First-principles data

(111) surface of iridium with 25% of its fcc hollows occupied by oxygen in a 2×2 superstructure, surface Ir atom (bonded to O and 9 Ir, and to Cl of the adsorbate; 1.2 Å below the adsorbate-free surface's top heavy atom) beside reacted SOCl2 (split into ClOS (on Ir and O) and Cl (on Ir)), coverage 0.98 per nm²; r2SCAN ΔSCF on r2SCAN+rVV10 geometries (remark: other products may be lower); Ir 4f7/2 core-level binding energy relative to EF (calibrated against one experimental peak): 60.69 eV; Ir 4f7/2 binding energy shift relative to the substrate peak: -0.12 eV; Ir 4f7/2 core-level shift excluding final-state screening, relative to the same line of the substrate: -0.08 eV; final-state relaxation term in BE(Ir 4f7/2) − BE(substrate Ir 4f7/2): -0.04 eV